crystal & space group & theory & remark & result \\
\hline
HfOsGe & P-62m & r²SCAN & metallic, and in good metals electrons carry most of the heat & bulk over shear modulus 2.04; longitudinal sound speed 4.96 km/s; transverse sound speed 2.70 km/s; mean sound speed 3.02 km/s; Debye temperature 354 K; minimum lattice thermal conductivity 0.90 W/(m K) \\
KNiRhBr$_{6}$ & P312 & r2SCAN+U+rVV10 & - & effective density of valence states at 300 K 7.7e+20 per cm³; distance to the next valence band of its spin 0.02 eV; distance to the valence top of the other spin 0.01 eV \\
Cs$_{6}$ZnFeO$_{5}$ & Cm & HSE06 & - & sizes of the largest moments within atomic spheres (Fe) 3.27 μB; sizes of the largest moments within atomic spheres (O) 0.14 μB \\
Cs$_{3}$Ag$_{2}$SrBr$_{9}$ & P-3m1 & HSE06 & - & calculated band gap 0.00 eV \\
LaPdPt2Si2 & P-3m1 & r²SCAN & - & energy of formation -1.02 eV/atom \\
FeNiPdPt & I-4m2 & r²SCAN & - & density 12.9 g/cm³ \\
PdZr$_{3}$S$_{6}$ & R-3 & r²SCAN & - & states at the Fermi level 0.12 per eV per atom \\
TiAuSi$_{2}$ & Cmcm & r²SCAN & - & volume 15.7 Å³/atom \\
Ca$_{2}$NiAg & Amm2 & r²SCAN & - & plasma frequency 3.97 eV; rms Fermi velocity 5.90 ×10⁵ m/s; resistivity times mean free path 19.3 ×10⁻¹⁶ Ω m²; lowest plasma frequency 3.17 eV; highest plasma frequency 4.94 eV; resistivity times mean free path along best axis 12.9 ×10⁻¹⁶ Ω m² \\
La$_{4}$AuAsSe$_{2}$ & P2/m & r2SCAN+rVV10 & - & permittivity at 633 nm (ε1) 1.3; permittivity at 633 nm (ε2) 3.6 \\
Sr3Mg5Zn6 & Immm & r²SCAN & - & resistivity times mean free path along worst axis 26.1 ×10⁻¹⁶ Ω m² \\
SrAu2Al2 & I4/mmm & r²SCAN & - & nearest neighbours (Au–Al) 2.60 Å; nearest neighbours (Sr–Au) 3.45 Å \\